Calculated properties

Crystal	Space group	Method	Result
intermetallic Au2NbGa	P4/mmm, no. 123	DFT-r2SCAN	unscreened Drude plasma frequency ħω_p 6.38 eV; minimum unscreened ħω_p over polarizations 5.10 eV; lowest-energy plasmon 12.86 eV; negative of the ratio of the real to the imaginary part of the permittivity at 633 nm 0.14; opaque-surface solar absorptance α_sol 34 %; visible light transmittance of a 10 nm film 19 %
intermetallic Mg2ZrCu	P4mm, no. 99	DFT-r2SCAN	unscreened Drude plasma frequency ħω_p 5.18 eV; minimum unscreened ħω_p over polarizations 4.27 eV; lowest-energy plasmon 13.17 eV; opaque-surface solar absorptance α_sol 40 %; visible light transmittance of a 10 nm film 23 %; hyperbolic window width 0.00 eV
Tl	Im-3m, no. 229	DFT-r2SCAN	unscreened Drude plasma frequency ħω_p 8.37 eV; lowest-energy plasmon 9.86 eV; negative of the ratio of the real to the imaginary part of the permittivity at 633 nm 0.90; opaque-surface solar absorptance α_sol 20 %; visible light transmittance of a 10 nm film 21 %; average interband ε₂ between 800 and 2500 nm 20
intermetallic Ca6Au5Bi	Cmmm, no. 65	DFT-r2SCAN	unscreened Drude plasma frequency ħω_p 3.97 eV; minimum unscreened ħω_p over polarizations 3.37 eV; lowest-energy plasmon 11.22 eV; negative of the ratio of the real to the imaginary part of the permittivity at 633 nm 0.76; opaque-surface solar absorptance α_sol 38 %; visible light transmittance of a 10 nm film 41 %
intermetallic BaLaPd4Sn2	P-6m2, no. 187	DFT-r2SCAN	unscreened Drude plasma frequency ħω_p 5.09 eV; minimum unscreened ħω_p over polarizations 1.74 eV; lowest-energy plasmon 10.87 eV; opaque-surface solar absorptance α_sol 44 %; visible light transmittance of a 10 nm film 44 %; hyperbolic window width 0.00 eV
intermetallic Nb2Fe3Zn	P6_3/mmc, no. 194	DFT-r2SCAN	unscreened Drude plasma frequency ħω_p 2.72 eV; minimum unscreened ħω_p over polarizations 2.33 eV; lowest-energy plasmon 19.33 eV; negative of the ratio of the real to the imaginary part of the permittivity at 633 nm 0.11; opaque-surface solar absorptance α_sol 37 %; visible light transmittance of a 10 nm film 17 %
intermetallic HfZrRh	P4/nmm, no. 129	DFT-r2SCAN	unscreened Drude plasma frequency ħω_p 4.06 eV; minimum unscreened ħω_p over polarizations 3.30 eV; lowest-energy plasmon 13.43 eV; opaque-surface solar absorptance α_sol 41 %; visible light transmittance of a 10 nm film 18 %; hyperbolic window width 0.00 eV
Y8PtGa2	C2/m	DFT-r2SCAN	unscreened Drude plasma frequency ħω_p 1.76 eV; minimum unscreened ħω_p over polarizations 1.63 eV; lowest-energy plasmon 12.60 eV; negative of the ratio of the real to the imaginary part of the permittivity at 633 nm 0.14; opaque-surface solar absorptance α_sol 44 %; visible light transmittance of a 10 nm film 30 %
intermetallic Ca3Pt7Al2	R-3m, no. 166	DFT-r2SCAN	unscreened Drude plasma frequency ħω_p 3.09 eV; minimum unscreened ħω_p over polarizations 2.90 eV; negative of the ratio of the real to the imaginary part of the permittivity at 633 nm 0.17; opaque-surface solar absorptance α_sol 37 %; visible light transmittance of a 10 nm film 24 %; hyperbolic window width 0.00 eV
SrNiGe (strontium nickel germanide)	Pnma, no. 62	DFT-r2SCAN	unscreened Drude plasma frequency ħω_p 2.44 eV; minimum unscreened ħω_p over polarizations 1.59 eV; lowest-energy plasmon 12.70 eV; negative of the ratio of the real to the imaginary part of the permittivity at 633 nm 0.12; opaque-surface solar absorptance α_sol 49 %; visible light transmittance of a 10 nm film 44 %
intermetallic MgIn2Bi2	Cm, no. 8	r²SCAN+rVV10	unscreened Drude plasma frequency ħω_p 3.09 eV; minimum unscreened ħω_p over polarizations 2.15 eV; lowest-energy plasmon 11.39 eV; negative of the ratio of the real to the imaginary part of the permittivity at 633 nm 0.04; opaque-surface solar absorptance α_sol 37 %; visible light transmittance of a 10 nm film 13 %
intermetallic NiPt3	Pmm2, no. 25	DFT-r2SCAN	unscreened Drude plasma frequency ħω_p 5.95 eV; minimum unscreened ħω_p over polarizations 4.72 eV; negative of the ratio of the real to the imaginary part of the permittivity at 633 nm 0.80; opaque-surface solar absorptance α_sol 26 %; visible light transmittance of a 10 nm film 20 %; hyperbolic window width 0.00 eV